First-principles data

According to r2SCAN+rVV10, V_O near the SiO<sub>2</sub>/Si<sub>0.5</sub>Ge<sub>0.5</sub>(001) interface, Si<sub>0.5</sub>Ge<sub>0.5</sub> strained to Si (2.0 Å into the amorphous SiO2 from interface 1, total charge 0, reaction: Si-Si + H2 → Si-H + H-Si) (remark: one path at one site in one model; may include a change elsewhere in the stack; not checked against measurements) has an E<sub>IS</sub> − E(site⁰) − E(H<sub>2</sub>, gas) of 0.11 eV, a saddle-point energy relative to the neutral site and H<sub>2</sub> at infinite separation of 1.93 eV and a relative energy of the final state (zero: separated neutral site and H<sub>2</sub> gas molecule) of -0.39 eV. At the r²SCAN level, an O atom (bonded to 4 In; 3.20 Å from the defect) at an O vacancy holding one H (charge +1; as H on metal; the missing O was bonded to 2 In and 1 Zn; nearest metals Zn at 1.8 Å, In at 2.1 Å, In at 2.6 Å, In at 3.7 Å and Zn at 3.8 Å) in amorphous indium zinc oxide with an atomic In:Zn ratio of 2:1 (remark: such values missed their lab check; a learned potential made the glass; includes a lasting rearrangement of the glass) shows a ¹⁷O NMR quadrupolar coupling parameter C_Q of 1.75 MHz and a quadrupolar asymmetry of 0.47. According to LAK with a full core hole on r2SCAN geometries, an O atom (neighbours Ga at 1.83 Å (which has 4 O), Ga at 1.91 Å (5 O), Zn at 1.91 Å (4 O); 1.79 Å from the defect) at an O vacancy (charge +2; the missing O was bonded to 1 In, 1 Ga and 1 Zn; nearest metals Zn at 1.7 Å, Ga at 1.9 Å, In at 2.3 Å, Ga at 3.5 Å and Ga at 3.8 Å) in amorphous 2:3:1 indium-gallium-zinc oxide (remark: such values missed their lab check; a learned potential made the glass) has an O K-edge absorption onset shift relative to the same atom without the defect of 0.59 eV and an E<sub>centroid</sub>(with defect) − E<sub>centroid</sub>(without defect) for the same atom's O K-edge absorption of 0.14 eV. At the r2SCAN+rVV10 level, a t-Hf<sub>0.5</sub>Zr<sub>0.5</sub>O<sub>2</sub> (100) slab in vacuum (P42/nmc, 8 cation layers) (indices based on a 3.6 × 3.6 × 5.2 Å unit cell, alternating Hf/Zr layers, 1 NH substituted for O per 37 Å² on each side) (remark: not checked against measurements; it may have no barrier to the lower form; only metastable) shows a mean effective coordination number CN_eff for cation plane 1 from the top surface and its counterpart from the bottom surface of 5.4, a mean effective coordination number CN_eff for cation plane 3 from the top surface and its counterpart from the bottom surface of 7.1 and a mean effective coordination number CN_eff for cation plane 4 from the top surface and its counterpart from the bottom surface of 6.9. According to r²SCAN, an O atom (bonded to 3 In and 1 Ga; 2.42 Å from the defect) at an O vacancy (charge 0; the missing O was bonded to 1 In and 2 Ga; nearest metals In at 1.5 Å, Ga at 1.8 Å, Ga at 2.5 Å, Ga at 3.0 Å and Ga at 3.6 Å) in amorphous indium gallium oxide with an atomic In:Ga ratio of 1:1 (remark: such values missed their lab check; a learned potential made the glass) has a ¹⁷O NMR quadrupolar coupling parameter C_Q of 1.90 MHz and a quadrupolar asymmetry of 0.80. According to ωB97M-V//ωB97X-D3(BJ), the gas-phase silylation Ti(CH3)2Cp2 + SiH4 → Ti(SiH3)(CH3)Cp2 + CH4 (remark: not checked against measurements) has a Δ<sub>r</sub>H(298 K) of -64.1 kJ/mol, a Gibbs free energy of the products relative to the reactants at 100 °C and 1 bar of -62.2 kJ/mol, a Gibbs free energy of the products relative to the reactants at 200 °C and 1 bar of -61.6 kJ/mol, a Gibbs free energy of the products relative to the reactants at 300 °C and 1 bar of -60.9 kJ/mol and a Gibbs free energy of the products relative to the reactants at 400 °C and 1 bar of -60.2 kJ/mol. According to PBEsol on HSE06 geometries, zirconium at the lanthanum position next to aluminum at the lanthanum position in A-lanthanum(III) oxide (charge 0, spin 1/2, about Cs symmetry, nucleus: La with 7 O at 2.40 to 2.65 Å, 4.01 Å from the atom with the most spin, mean of 2 alike) (remark: hardly checked against measurements for such a metal; this charge is never the stable one; the isotropic part lacks core polarization) has a ¹³⁹La isotropic hyperfine coupling constant of 21.2 MHz and an anisotropic HF constant b of ¹³⁹La (defined by A∥ = a + 2b) of 0.75 MHz. According to r2SCAN+rVV10 on rescaled rev-vdW-DF2 geometries, inward diffusion of H at the stepped Rh(211) surface (the most weakly bound atom of an adsorbed layer of 9.9 H atoms/nm² (7 per cell), with the others left on the surface, from its most stable site on the surface to that up to 2.15 Å deep) (remark: not checked against measurements; the slab may have a lower magnetic state; the saddle leads to a state with another adatom moved) has an overall activation energy (no ZPE) of 0.78 eV. According to DD-r2SCAN, an oxygen monovacancy next to sulfur at the oxygen position in β-gallia (space group #12) (3-fold Ga-coordinated O site (mean distance 1.91 Å) and 4-fold Ga-coordinated O site (mean distance 2.01 Å), total magnetic moment 1 μB for q = +3 and 0 μB for q = +2) (remark: one charge is never the lowest (negative U); the same atoms are lower as another defect; the pair isn't bound at some charges) has a triple donor level (3+/2+) above E<sub>v</sub> of 1.05 eV and a triple donor level (3+/2+) below E<sub>c</sub> of 4.50 eV. At the HSE06 on r2SCAN geometries level, an O atom (bonded to 3 Ga; to 3 Ga and 1 Zn without the defect; 2.56 Å from the defect) at an O vacancy holding one H (charge -1; as H on metal; the missing O was bonded to 1 In, 1 Ga and 1 Zn; nearest metals Ga at 1.7 Å, In at 2.0 Å, Zn at 2.2 Å, Ga at 3.2 Å and Ga at 3.7 Å) in amorphous In-Ga-Zn oxide (In:Ga:Zn = 1:4:1) (remark: such values missed their lab check; a learned potential made the glass; metals trap two of the electrons, and in HSE06 such forms are almost never as stable as charge +1) shows a ¹⁷O NMR quadrupolar coupling parameter C_Q of 4.36 MHz. According to G0W0@ωB97X-D3(BJ)//ωB97X-D3(BJ), gaseous BMe2(dmp) (name: (3-dimethylaminopropyl)dimethylborane) has an E<sub>B</sub> of occupied level 1 (numbered from the HOMO, degenerate levels grouped) of 9.4 eV, an E<sub>B</sub> of occupied level 2 (numbered from the HOMO, degenerate levels grouped) of 9.7 eV, an E<sub>B</sub> of occupied level 3 (numbered from the HOMO, degenerate levels grouped) of 10.7 eV, an E<sub>B</sub> of occupied level 4 (numbered from the HOMO, degenerate levels grouped) of 11.6 eV, an E<sub>B</sub> of occupied level 5 (numbered from the HOMO, degenerate levels grouped) of 11.8 eV and an E<sub>B</sub> of occupied level 6 (numbered from the HOMO, degenerate levels grouped) of 12.3 eV. At the transition-state theory with Eckart tunneling on ωB97M-V//ωB97X-D3(BJ) level, the gas-phase conversion of Si(NH<sub>2</sub>)<sub>3</sub>(OCH<sub>3</sub>) to Si(NH<sub>2</sub>)<sub>4</sub> via protonolysis by NH<sub>3</sub> with release of CH<sub>3</sub>OH (remark: this method missed its lab check on rates) shows a decadic logarithm of the fraction of reactive collisions in the infinite-pressure limit at 100 °C of -21.4, a decadic logarithm of the fraction of reactive collisions in the infinite-pressure limit at 200 °C of -18.0, a decadic logarithm of the fraction of reactive collisions in the infinite-pressure limit at 300 °C of -15.8 and a decadic logarithm of the fraction of reactive collisions in the infinite-pressure limit at 400 °C of -14.2. According to TASK, an O vacancy near the interface of the (001) face of monoclinic ZrO<sub>2</sub> on amorphous SiO<sub>2</sub> (z = 4.6 Å into a-SiO<sub>2</sub> (z = 0 at interface 2), bonding neighbors: 2 Si) (remark: one site in one model; a metastable level in HSE06; the same calculation in HSE06 missed its lab check) has a height of the +1/0 charge-state transition level above the valence band maximum of monoclinic ZrO<sub>2</sub> of 0.12 eV. At the HISS + one-dimensional multiphonon theory with HSE06 coupling level, the zirconium self-interstitial in monoclinic zirconium oxide (total magnetization (μB): 0 for q = +4, 1 for q = +3) (remark: an unsure charge correction; from an extrapolated curve; other routes probably dominate; such values missed their lab check badly, and real capture can be far faster) shows an electron capture cross-section σ<sub>n</sub> at room temperature via direct multiphonon emission, defect charge q = +4 before capture of 3.1e-21 cm². At the binary-encounter-Bethe (BEB) theory on G0W0 levels//ωB97X-D3(BJ) level, gaseous PCl2(NHtBu) (name: (tert-butylamino)dichlorophosphine) (remark: not checked against measurements) shows a rate coefficient for ionization by electron impact (Maxwell–Boltzmann distribution, k_BT_e = 2 eV) of 5.2e-16 m³/s, a rate coefficient for ionization by electron impact (Maxwell–Boltzmann distribution, k_BT_e = 3 eV) of 4.5e-15 m³/s, a rate coefficient for ionization by electron impact (Maxwell–Boltzmann distribution, k_BT_e = 5 eV) of 3.1e-14 m³/s and a rate coefficient for ionization by electron impact (Maxwell–Boltzmann distribution, k_BT_e = 10 eV) of 1.7e-13 m³/s. At the r2SCAN+rVV10 level, a Mo atom (bonded to 2 O and 2 Cl, and to 2 O of the surface) of intact adsorbed MoO2Cl2 on AlN(10-10) with coadsorbed OH and H, one on each first-layer Al and N atom, respectively (coverage = 1.08/nm2) (remark: the surface is metastable, as it has a lower form) shows a d(Mo–O) of 1.68 Å, a min. Mo-Cl bond distance of 2.36 Å, a longest Mo-Cl bond distance of 2.42 Å, a distance from adsorbate Mo to the bonded surface O atom of 2.32 Å and a vertical distance above the highest heavy atom of the adsorbate-free surface of 1.8 Å. At the HSE06 on r2SCAN geometries level, N on Si's site at the Si core of the 90° Shockley partial in SiC (space group F-43m) (Burgers vector 1/6⟨112⟩, line along ⟨110⟩, glide plane (111), core structure: glide set, with the double-period reconstruction, one defect per 12.3 Å of line) (remark: the same calculation in r2SCAN missed its lab check in Si; the core shifts or is rebuilt, so it depends on the defects' spacing) shows a binding energy to the dislocation (positive = attractive) at a Fermi level 0.64 eV above the VBM of 2.77 eV and a binding energy to the dislocation (positive = attractive) at a Fermi level 2.23 eV above the VBM of 3.66 eV. At the PW6B95-D3(BJ)//ωB97X-D3(BJ) level, the gas-phase ligand-exchange reaction NbI<sub>5</sub> + TiCl<sub>4</sub> → NbClI<sub>4</sub> + TiCl<sub>3</sub>I (remark: not checked against measurements) shows an enthalpy of the singlet transition state for step 1 of 2 relative to the separated reactants at 298 K of -29.0 kJ/mol. At the r²SCAN level, a Ga atom (bonded to 5 O; 3.42 Å from the defect) at an O vacancy (charge 0; the missing O was bonded to 3 Ga; nearest metals Ga at 1.5 Å, In at 2.2 Å, Ga at 2.8 Å, Ga at 2.9 Å and Ga at 3.4 Å) in amorphous indium gallium oxide with an atomic In:Ga ratio of 1:2 (remark: not checked against measurements; a learned potential made the glass; with the core hole its sign may differ) shows a ΔE<sub>B</sub>(Ga 1s, initial state) with respect to the pristine-film Ga average of 0.01 eV and an initial-state Ga 1s core-level binding energy shift relative to the same atom in the defect-free structure of -0.05 eV. At the TASK on r2SCAN geometries level, 4H-SiC (P63mc) with a substitutional Mg concentration of 1.3×10²¹/cm³ (2.78% of Si lattice sites) (neutral dopant in a periodic supercell, quasi-cubic site with 4 C neighbors, undoped r2SCAN lattice parameters, 3m site symmetry, without SOC) (remark: not checked against measurements; another form is close in energy, and other methods may prefer it) shows a CBM shift upon doping, with host-core alignment of 0.067 eV, a spectral weight retained by the conduction band edge of 98 %, a magnesium character of the conduction band edge of 0.5 % and a conduction-band-edge spin splitting ΔE<sub>c</sub> (minority − majority) of 0.006 eV. At the HSE level, Sr on Si's site in zinc-blende GeSi (space group F-43m) (ordered model, neutral, Sr relaxed off the site, like an interstitial beside a vacancy) (remark: rough, as its electronic state depends on the k-points; rough, as an atom is too loosely held to be harmonic) shows a k<sub>stretch</sub>(Sr–Ge) for the 2 nearest Ge neighbouring Sr or its starting site of 4.4 eV/Å² and a radial force constant for the 3rd to 4th shortest Sr–Ge contacts (counting Ge atoms neighbouring Sr or its unrelaxed site) of 3.9 eV/Å². At the r2SCAN molecular dynamics level, the recoil ejection of SiF(OH) from the surface of α-quartz SiO<sub>2</sub>(0001), initially bare and closed by siloxane bridges, with 3.5 HF per nm² added (centre-of-mass kick of 19.79 eV on SiF(OH) along the outward normal, anchored by 2 Si-O bonds, Si 2.08 Å under the highest atom, 1.44 nm² cell, 0 K, one trajectory, fragment defined as the kicked atoms plus attached ligands, excluding any that came off) shows a rise of the departing fragment at 184.09 fs of 3.50 Å. At the LAK on r2SCAN geometries level, an O atom (bonded to 2 In, 1 Ga and 1 Zn at 1.86 to 2.29 Å) in amorphous 5:1:3 indium-gallium-zinc oxide (defect-free, melt-quenched sample 6) (remark: such values missed their lab check; a learned potential made the glass; the sign means little, as η is near 1) shows a ¹⁷O NMR quadrupolar coupling parameter C_Q of -2.68 MHz. According to RPBE//rev-vdW-DF2, MoO<sub>2</sub>(acac)2 on Mo(110) with 14.3 Al/nm² preadsorbed (1.75 nm² cell, acac: acetylacetonate) (remark: the same calculation in rev-vdW-DF2 missed its lab check on clean surfaces) has an adsorption energy E<sub>ads</sub> (negative = bound) of -2.19 eV.